Within r2SCAN, IrO$_2$ (No. 205) is found to have a lattice parameter a of 4.902 Å.

Within PBE, a Ge substitutional on P in wurtzite AlP (1-in-18 replacement) is found to have a lattice parameter a of 3.892 Å, a unit-cell edge length c of 6.425 Å, a mean dopant-site bond length (CN = 4) of 2.464 Å and a volume change per atom of 0.917 %.

Within PBE, KNbF6 (P42/mcm) is found to have a lattice parameter a of 5.338 Å and a unit-cell edge length c of 10.02 Å.

Within r2SCAN, Li substituting for Na in NaLaTi2O6 (I-42m) (1 in 4) is found to have a lattice parameter a of 5.422 Å, a unit-cell edge length c of 7.807 Å, a mean dopant-site bond length (CN = 12) of 2.728 Å and a volume change per atom of -0.445 %.

Within PBEsol, MgSiN$_2$ (No. 156) is found to have a lattice parameter a of 3.084 Å and a unit-cell edge length c of 5.272 Å.

RuAsP (Pmn21) was studied in PBE, where its lattice parameter a equals 2.953 Å, its b-axis length equals 5.320 Å and its unit-cell edge length c equals 6.077 Å.

Ti$_2$VMoN$_2$ (No. 44) was studied in r2SCAN, where its lattice parameter a equals 4.031 Å, its b-axis length equals 4.253 Å, its unit-cell edge length c equals 8.345 Å, its mass density equals 6.282 g/cc, its avg. NN distance r$_{NN}$ equals 2.009 Å and its min. internuclear distance equals 1.941 Å.

CdZnO$_2$ (No. 123) was studied in PBEsol, where its lattice parameter a equals 3.205 Å, its unit-cell edge length c equals 4.518 Å, its mass density equals 7.505 g/cc, its avg. NN distance r$_{NN}$ equals 2.259 Å and its mean nearest-neighbour (NN) distance of cadmium for a coordination number of 6 equals 2.264 Å.

Within PBEsol, N substituting for O (site 3 of 3) in SiO2 (Ima2) (12.5% N) is found to have a lattice parameter a of 10.07 Å, a unit-cell edge length c of 5.138 Å, a mean dopant-site bond length (CN = 2) of 1.700 Å and a volume change per atom of 1.506 %.

hexagonal ZnS (biaxially strained by -0.5% in the (0001) plane) was studied in PBE, where its lattice parameter a equals 3.827 Å and its unit-cell edge length c equals 6.326 Å. In the lab, unstrained ZnS (wurtzite, P63mc) shows a = 3.82, c = 6.25 Å.

Within PBE+D3(BJ), a Nb substitutional on W in TaWSe$_4$ (No. 187) (1-in-4 replacement) is found to have a lattice parameter a of 3.371 Å, a unit-cell edge length c of 12.66 Å, a mean dopant-site bond length (CN = 6) of 2.582 Å and a volume change per atom of 0.811 %.

Within PBEsol, InGa$_2$AlP$_4$ (No. 160) is found to have a lattice parameter a of 3.926 Å and a unit-cell edge length c of 77.23 Å.

A Ge substitutional on P in Al$_2$PAs (No. 115) (1-in-8 replacement) was studied in PBEsol, where its lattice parameter a equals 3.961 Å, its unit-cell edge length c equals 5.590 Å, its mean dopant-site bond length (CN = 4) equals 2.454 Å and its volume change per atom equals 1.016 %.

Within PBE, Te substituting for Sb (next to 3 Ga and 1 In) in InGa2PSb2 (P3m1) (1 in 8) is found to have a lattice parameter a of 4.376 Å, a unit-cell edge length c of 10.64 Å, a mean dopant-site bond length (CN = 4) of 2.842 Å and a volume change per atom of 1.604 %.

Li$_2$Sr$_2$CTe (No. 31) was studied in PBEsol, where its lattice parameter a equals 4.110 Å, its b-axis length equals 7.514 Å, its unit-cell edge length c equals 8.453 Å, its mass density equals 4.182 g/cc, its avg. NN distance r$_{NN}$ equals 2.526 Å and its min. internuclear distance equals 2.223 Å.

In3Ga2PAs4 (Cm) was studied in PBE, where its lattice parameter a equals 7.316 Å, its b-axis length equals 4.224 Å and its unit-cell edge length c equals 17.42 Å.

Cd$_2$PI (No. 156) was studied in PBE, where its lattice parameter a equals 4.417 Å and its unit-cell edge length c equals 7.963 Å.

Within PBEsol, a Mn substitutional on Ti in ilmenite TiFeO$_3$ (No. 148) (x_Mn = 25%) is found to have a lattice parameter a of 4.991 Å, a unit-cell edge length c of 13.86 Å, a mean dopant-site bond length (CN = 6) of 1.936 Å and a volume change per atom of -1.473 %.

Within PBEsol, an O substitutional on B in Ni$_2$B (No. 140) (1-in-8 replacement) is found to have a lattice parameter a of 4.923 Å, a unit-cell edge length c of 4.270 Å, a mean dopant-site bond length (CN = 10) of 2.199 Å and a volume change per atom of 1.580 %.

Within PBE, SnSi5C6 (P3m1) is found to have a lattice parameter a of 3.184 Å and a unit-cell edge length c of 15.67 Å.

Within PBE, a Pb substitutional on Bi (4-fold site) in LuLaPt$_2$Bi$_2$ (No. 160) (x_Pb = 25%) is found to have a lattice parameter a of 4.793 Å, a unit-cell edge length c of 24.02 Å, a mean dopant-site bond length (CN = 4) of 2.893 Å and a volume change per atom of 0.205 %.

Within LDA, Co$_3$Ni$_2$Si$_{10}$ (No. 12) is found to have a lattice parameter a of 12.43 Å, a b-axis length of 3.748 Å, a unit-cell edge length c of 9.194 Å, a mass density of 5.126 g/cc, an avg. NN distance r$_{NN}$ of 2.277 Å and a β angle of the conventional unit cell of 119.5 deg.

Bi substituting for Te in Ge4TeSe3 (R3m) (1 in 4) was studied in PBEsol, where its lattice parameter a equals 7.936 Å, its unit-cell edge length c equals 10.21 Å, its mean dopant-site bond length (CN = 6) equals 2.868 Å and its volume change per atom equals 0.036 %.

A Fe substitutional on W in WPtS$_3$Te (No. 156) (1-in-4 replacement) was studied in rev-vdW-DF2, where its lattice parameter a equals 3.389 Å, its unit-cell edge length c equals 12.16 Å, its mean dopant-site bond length (CN = 6) equals 2.514 Å and its volume change per atom equals -1.266 %.

WTiS$_2$Te$_2$ (No. 187) was studied in PBE+D3(BJ), where its lattice parameter a equals 3.260 Å and its unit-cell edge length c equals 13.42 Å.

Within PBE, B2 CoFe (No. 221) is found to have a lattice parameter a of 2.846 Å. In the lab, it shows a = 2.857 Å (CsCl type).

NiAl3 (R-3m) was studied in PBE, where its lattice parameter a equals 2.862 Å, its unit-cell edge length c equals 24.64 Å, its mass density equals 3.982 g/cc, its avg. NN distance r$_{NN}$ equals 2.554 Å and its min. internuclear distance equals 2.469 Å. Measurements on NiAl3 (ε, Pnma) find a density of 3.95 g/cm³.

Within PBE, GeSiO$_4$ (No. 20) is found to have a lattice parameter a of 7.164 Å, a b-axis length of 7.171 Å, a unit-cell edge length c of 7.111 Å, a mass density of 2.995 g/cc, an avg. NN distance r$_{NN}$ of 1.667 Å and a min. internuclear distance of 1.645 Å.

Within r2SCAN, a P substitutional on As (site 1 of 2) in Pd$_2$As (No. 157) (1-in-9 replacement) is found to have a lattice parameter a of 6.648 Å, a unit-cell edge length c of 3.660 Å, a mean dopant-site bond length (CN = 9) of 2.603 Å and a volume change per atom of -0.636 %.

A Pb substitutional on Sn (site 1 of 2) in Ag$_5$CuSn$_2$ (No. 6) (x_Pb = 12.5%) was studied in r2SCAN, where its lattice parameter a equals 5.129 Å, its b-axis length equals 4.720 Å, its unit-cell edge length c equals 6.024 Å, its mean dopant-site bond length (CN = 12) equals 3.020 Å and its volume change per atom equals 0.844 %.

Within PBEsol, defect chalcopyrite CdGa$_2$S$_4$ is found to have a lattice parameter a of 5.520 Å and a unit-cell edge length c of 10.27 Å. In experiments on it, a = 5.577, c = 10.08 Å (thiogallate).

Within r2SCAN+D3(BJ), MoReS$_4$ (No. 12) is found to have a lattice parameter a of 25.12 Å, a b-axis length of 3.147 Å, a unit-cell edge length c of 5.509 Å, a mass density of 6.412 g/cc, an avg. NN distance r$_{NN}$ of 2.381 Å and a β angle of the conventional unit cell of 102.5 deg.